* isolated system of one neutral nitrogen atom and one neutral krypton atom, spin treatment: unrestricted, state: lowest found: scalar-relativistic r2SCAN net number of unpaired spins (3 Å apart) 3, net number of unpaired spins (3.25 Å apart) 3